When the first transition state in the aqueous cleavage of the Hf-N bond of HfF3-NH2 (a cluster model of the oxidised surface of a nitride of Hf) by F⁻ (3 further explicit waters, etchant at 1 mol/L, a path on which the metal first binds the new group; at this point: Hf-F forms) is calculated with ωB97M-V/SMD//B3LYP-D4, the Wiberg bond index of the Hf–N bond to the leaving group is 0.35, the IAO charge on the central Hf atom is 1.81 e, the IAO charge q(N) of the leaving atom is -0.80 e and the Wiberg bond order of the Hf–F bond being formed is 0.11.